Simulation summary

According to HSE06 on r²SCAN geometries, an O atom (neighbours Ga at 1.87 Å (which has 3 O), Ga at 1.94 Å (3 O), Zn at 2.21 Å (4 O), In at 2.34 Å (5 O); 2.79 Å from the defect) at an O vacancy holding one H (charge 0; as H on metal; the missing O was bonded to 1 In and 2 Ga; nearest metals Ga at 1.8 Å, Ga at 2.2 Å, In at 2.4 Å, In at 3.2 Å and In at 3.7 Å) in amorphous phase of InGaZnO4 (3 K/ps quench) (remark: a learned potential made the glass; it may ionize in a larger cell; this form is never the stable one in HSE06) has an integrated s spin density within the atom's PAW sphere of 0.008 electrons and a p-orbital spin population in the atom's PAW sphere of 0.041 electrons.